Calculations on the recoil ejection of SiI from the surface of Si(111) with singly terminated top-layer atoms (0.9 per nm² carrying I instead of H, any others keeping H) (kick along the outward normal to the group SiI as a whole, which has 3 Si-Si bonds to the surface and whose Si lies 2.49 Å below the highest atom, 1.15 nm² cell at 0 K) with DFT-r2SCAN (remark: Bader's method divides the host's own bonds unreliably) yield a pre-kick Bader charge of the kicked Si of 0.22 e and a mean Bader charge on the bonded Si neighbors before the kick of 0.00 e.